According to rev-vdW-DF2, the band of the twist of CH2 bonded to C and Ir (mixed with the rock of CH3 bonded to C; one mode per cell) at the reacting site after the step ZnEt* → Zn* + Et* (earlier: ZnEt2 dissociates at its bond to Et) on bare Ir(111) (1.0 nm² cell) (remark: such values missed their lab check in r2SCAN+rVV10; the product may have lower forms) has a harmonic frequency ω of 879 cm-1. At the r²SCAN level, Cl on C's site next to Si on C's site in 4H-SiC (P63mc) (4H polytype, charge +2, Cs symmetry, local vibrational mode: the 2nd highest of 2, in a phonon gap) (remark: its lab check passed, but had no case like this) shows a harmonic frequency ω of 687 cm-1 and a harmonic LVM frequency ω with ³⁰Si instead of ²⁸Si as the defect Si atom of 676 cm-1.